First-principles data

OH-terminated α-cristobalite SiO2(101) with 4.9 single Si-OH groups per nm², band of the C-C stretch of CH3 bonded to C (mixed with the rock of CH3 bonded to C; the higher in wavenumber of 2 such; 3 modes per cell) at the reacting site after the step O-H* + Hf(OiPr)4 → O-Hf(OiPr)3* + iPrOH, supercell cross-section 1.6 nm²; r2SCAN+rVV10 (remark: the product may have lower forms); mean bond distance of the stretching bonds: 1.519 Å; Cartesian interatomic force constant along the bond: 18.3 eV/Å²; portion of the band attributable to the stated motion: 55 %